Simulation summary

rutile (titanium(IV) oxide), Ti monovacancy, net spin moment: 1 μB for charge -3, 0 μB for charge -4 by DD-r2SCAN + one-dimensional multiphonon theory with HSE06 coupling (remark: one charge is never the lowest (negative U); depends on the cell's size; the host also self-traps holes; from an extrapolated curve; other routes probably dominate; such values missed their lab check badly, and real capture can be far faster) -> σp (direct multiphonon, 300 K, q = -4) 1.5e-16 cm²
indium monophosphide, native In interstitial, net spin moment: 1 μB for charge +2, 0 μB for charge +1 by DD-r2SCAN + one-dimensional multiphonon theory with HSE06 coupling (remark: other routes probably dominate; such values missed their lab check badly, and real capture can be far faster) -> direct multiphonon electron capture cross-section at 300 K, charge state +2 1.1e-17 cm²
alpha-Al2O3 (space group R-3c), C on Al's site, net spin 1 μB at charge 0 and 0 μB at charge -1 by DD-r2SCAN + one-dimensional multiphonon theory with HSE06 coupling (remark: it has rearranged away from the named sites; depends on where the coupling is taken; such values missed their lab check badly, and real capture can be far faster) -> direct multiphonon electron capture cross-section at 300 K, charge state 0 9.1e-16 cm²
rutile GeO2 (space group P42/mnm), Mo on Ge's site, net spin 1 μB at charge +1 and 2 μB at charge 0 by r2SCAN + one-dimensional multiphonon theory with HSE06 coupling (remark: other routes probably dominate; such values missed their lab check badly, and real capture can be far faster) -> direct multiphonon electron capture cross-section at 300 K, charge state +1 1.3e-22 cm²
monoclinic hafnium dioxide, C-Sn pair (C_O–Sn_Hf), oxygen site having 4 hafnium neighbours, mean distance 2.20 Å, excess of spin-up over spin-down worth 2 μB at charge 0 and 1 μB at charge -1, charge 0 relaxed to a metastable form by r2SCAN + one-dimensional multiphonon theory with HSE06 coupling (remark: one charge is never the lowest (negative U); other routes probably dominate; such values missed their lab check badly, and real capture can be far faster) -> direct multiphonon electron capture cross-section at 300 K, charge state 0 1.4e-22 cm²
antiferrodistortive strontium titanium oxide, substitutional Ag on the Ti site, net spin moment: 2 μB for charge -1, 1 μB for charge -2 by DD-r2SCAN + one-dimensional multiphonon theory with HSE06 coupling (remark: depends on the cell's size; may include a distortion of the host itself; from an extrapolated curve; depends on where the coupling is taken; such values missed their lab check badly, and real capture can be far faster) -> direct multiphonon electron capture cross-section at 300 K, charge state -1 1.4e-17 cm²
rutile tin(IV) oxide, substitutional vanadium on the Sn site, net spin moment: 1 μB for charge +2, 0 μB for charge +1 by DD-r2SCAN + one-dimensional multiphonon theory with HSE06 coupling (remark: from an extrapolated curve; such values missed their lab check badly, and real capture can be far faster) -> σp (direct multiphonon, 300 K, q = +1) 3.7e-18 cm²
bixbyite In2O3 (space group Ia-3), F on O's site next to a vacancy of In, on the In site with 6 O neighbours at a mean 2.19 Å, net spin 1 μB at charge +1 and 0 μB at charge 0 by r2SCAN + one-dimensional multiphonon theory with HSE06 coupling (remark: one charge is never the lowest (negative U); a lower electronic state was found; the host also self-traps holes; from an extrapolated curve; such values missed their lab check badly, and real capture can be far faster) -> σp (direct multiphonon, 300 K, q = 0) 7.9e-15 cm²
hafnium zirconate (space group Pc), substitutional F on the O site, on the O sublattice with 1 Hf and 2 Zr neighbours, average bond length 2.11 Å, total magnetization 1 μB for q = 0 and 0 μB for q = -1 by DD-r2SCAN + one-dimensional multiphonon theory with HSE06 coupling (remark: a lower electronic state was found; such values missed their lab check badly, and real capture can be far faster) -> direct multiphonon electron capture cross-section at 300 K, charge state 0 3.1e-15 cm²
β-gallia (space group C2/m), substitutional Pd on the Ga site, Ga site surrounded by 6 O atoms averaging 2.00 Å away, m_tot(q = +1) = 0 μB, m_tot(q = 0) = 1 μB by HSE06 + one-dimensional multiphonon theory (remark: the host also self-traps holes; such values missed their lab check badly, and real capture can be far faster) -> σp (direct multiphonon, 300 K, q = 0) 7.2e-19 cm², σp (direct multiphonon, 150 K, q = 0) 2.8e-19 cm², σp (direct multiphonon, 450 K, q = 0) 2.3e-18 cm², direct multiphonon rate coefficient for hole capture at T = 300 K into the defect with initial charge q = 0 4.3e-12 cm³/s, thermal activation energy of σp near 300 K, hole capture by the defect in charge state 0 0.06 eV
gallium mononitride, O-H pair (O_N–H_i), N↑ − N↓ equivalent to 0 μB at q = +2 and 1 μB at q = +1, higher-lying local minimum at q = +2 by DD-r2SCAN + one-dimensional multiphonon theory with HSE06 coupling (remark: one charge is never the lowest (negative U); the pair isn't bound at some charges; from an extrapolated curve; near or past the s-wave limit, so it only shows fast capture; such values missed their lab check badly, and real capture can be far faster) -> direct multiphonon electron capture cross-section at 300 K, charge state +2 1.4e-12 cm²
zinc-blende GaP (space group F-43m), Zr on Ga's site, net spin 0 μB at charge +1 and 1 μB at charge 0 by r2SCAN + one-dimensional multiphonon theory with HSE06 coupling (remark: from an extrapolated curve; other routes probably dominate; such values missed their lab check badly, and real capture can be far faster) -> direct multiphonon electron capture cross-section at 300 K, charge state +1 1.9e-24 cm²
indium gallium zinc oxide (space group P2/m), N-Sn pair (N_O–Sn_In), ordered cation sublattice, In site [6 O, avg. 2.19 Å] and O site [1 Ga + 3 In, avg. 2.15 Å], net moment 1 μB (charge +3) and 2 μB (charge +2), charge +2 in a metastable configuration by HSE06 + one-dimensional multiphonon theory (remark: it has rearranged away from the named sites; one charge is never the lowest (negative U); the pair isn't bound at some charges; one vibration describes it poorly; from an extrapolated curve; such values missed their lab check badly, and real capture can be far faster) -> direct multiphonon electron capture cross-section at 300 K, charge state +3 4.6e-14 cm², direct multiphonon electron capture cross-section at 150 K, charge state +3 8.6e-16 cm², Cn (300 K, direct multiphonon capture, defect charge q = +3 before capture) 1.1e-06 cm³/s, activation energy of the electron capture cross-section near 300 K, charge state +3 0.11 eV
wurtzite AlN (space group P63mc), C on Al's site, net spin 1 μB at charge -2 and 0 μB at charge -3, in a metastable form at charge -2 by HISS + one-dimensional multiphonon theory with HSE06 coupling (remark: one charge is never the lowest (negative U); such values missed their lab check badly, and real capture can be far faster) -> direct multiphonon electron capture cross-section at 300 K, charge state -2 8.3e-21 cm²
disilicon dinitride oxide (space group Cmc21), substitutional Cu on the Si site, net spin moment: 2 μB for charge -1, 1 μB for charge -2 by r2SCAN + one-dimensional multiphonon theory with HSE06 coupling (remark: from an extrapolated curve; other routes probably dominate; depends on where the coupling is taken; such values missed their lab check badly, and real capture can be far faster) -> σp (direct multiphonon, 300 K, q = -2) 4.9e-20 cm²
elemental silicon, Sn-Cl pair (Sn_Si–Cl_i), net spin moment: 0 μB for charge +1, 1 μB for charge 0 by DD-r2SCAN + one-dimensional multiphonon theory with HSE06 coupling (remark: the pair isn't bound at some charges; from an extrapolated curve; near or past the s-wave limit, so it only shows fast capture; such values missed their lab check badly, and real capture can be far faster) -> direct multiphonon electron capture cross-section at 300 K, charge state +1 9.8e-13 cm²